Computed values

- titanium orthosilicate, (010)-oriented film, thickness ≈ 9 Å, indices referred to the ordered cell, S substituted for the outermost O: DFT-PBEsol calculated band gap 0.64 eV
- tetragonal Pd₃RhSc₄ [#123], (110) face, 11.3 Å slab: DFT-PBEsol calculated band gap 0.00 eV